When the reaction MoCl5 → MoCl4* + Cl* at a full inhibitor layer of (dimethylamino)trimethylsilane (bound by SiMe3(NMe2) → SiC5H14N* + ½ H2; 1.9 per nm²), less one molecule per cell, on clean (111) surface of iridium (cell footprint 1.59 nm²) is calculated with r²SCAN+rVV10, the Mo–Cl distance of the forming or breaking bond in the activated complex is 3.02 Å, the Mo–Ir distance of the forming or breaking bond in the activated complex is 2.41 Å and the Cl–Ir distance of the forming or breaking bond in the activated complex is 2.52 Å.
When the reaction MoO2Cl2 → MoO2Cl* + Cl* at a full inhibitor layer of aniline (bound by aniline → C6H6N* + ½ H2; 3.3 per nm²) on clean (10-10) surface of ruthenium (cell footprint 0.92 nm²) is calculated with r²SCAN+rVV10 (remark: an unconfirmed saddle; r2SCAN+rVV10's magnetism here may be an artefact; the inhibitors move aside, over an unknown barrier), the Mo–Cl distance of the forming or breaking bond in the activated complex is 3.33 Å, the Mo–Ru distance of the forming or breaking bond in the activated complex is 3.74 Å and the Cl–Ru distance of the forming or breaking bond in the activated complex is 2.36 Å.
When the reaction MoO2Cl2 → MoO2Cl* + Cl* at a full inhibitor layer of aniline (bound by aniline → C6H6N* + ½ H2; 3.9 per nm²), less one molecule per cell, on Mo(110) + (2×1)-O(3-fold hollow) at θ = 1/2 (cell footprint 1.82 nm²) is calculated with r²SCAN+rVV10 (remark: the inhibitors move aside, over an unknown barrier), the TS Mo···Cl distance, shorter reacting contact is 2.54 Å, the longer reacting Mo-Cl distance at the transition state is 2.99 Å and the Mo–O distance of the forming or breaking bond in the activated complex is 2.31 Å.
We ran r²SCAN+rVV10 on the reaction MoCl5 → MoCl4* + Cl* at a full inhibitor layer of pentanenitrile (bound by BuCN → C5H8N* + ½ H2; 2.8 per nm²), less one molecule per cell, on clean TiN(100) (cell footprint 1.78 nm²) (remark: an unconfirmed saddle; its electronic state is in doubt) and found that its Mo–Cl distance of the forming or breaking bond in the activated complex is 3.22 Å and its Cl–Ti distance of the forming or breaking bond in the activated complex is 2.52 Å.
When the reaction MoCl5 → MoCl4* + Cl* at a full inhibitor layer of butylsilane (bound by SiH3(nBu) → SiC4H11* + ½ H2; 4.7 per nm²) on bare W(110) (1.48 nm² cell) is calculated with r²SCAN+rVV10 (remark: other bonds change too; the inhibitors move aside, over an unknown barrier), the Mo–Cl distance of the forming or breaking bond in the activated complex is 3.39 Å, the Mo–W distance of the forming or breaking bond in the activated complex is 2.86 Å and the Cl–W distance of the forming or breaking bond in the activated complex is 2.39 Å.
We ran r²SCAN+rVV10 on the reaction MoCl5 → MoCl4* + Cl* at a full inhibitor layer of butanethiol (bound by BuSH → C4H9S* + ½ H2; 5.6 per nm²), less one molecule per cell, on bare Cu(110) (1.08 nm² cell) (remark: the inhibitors move aside, over an unknown barrier) and found that its Mo–Cl distance of the forming or breaking bond in the activated complex is 2.84 Å, its Mo–Cu distance of the forming or breaking bond in the activated complex is 4.36 Å and its Cl–Cu distance of the forming or breaking bond in the activated complex is 3.84 Å.